We ran rev-vdW-DF2//r²SCAN+rVV10 on the reaction SiH3(nBu) → SiH2(nBu)* + H* (with one of the surface's OH pulled off it and onto the Si in the product's settled form, so that the unit has no bond to the surface; SiH3(nBu) = butylsilane) on a-HfO₂ with a surface OH coverage of 6.7 per nm² (1.19 nm² cell) (remark: not checked against measurements; a product has no bond to the surface, and might desorb; one patch of a glass that a learned potential made) and found that its reaction energy before product desorption, relative to the separated reactants, with the surface annealed is -0.12 eV.